First-principles data

crystal; space group; functional; volume per atom [Å3/atom]
Sn12Ni4Ba; Im-3; DFT (r2SCAN); 23.3
Ga8CoHo2; P4/mmm; DFT (r2SCAN); 17.4